Computed values

CaLaAgTe2Se in #63 by r²SCAN+rVV10 → c_v at 298 K 0.235 J/g·K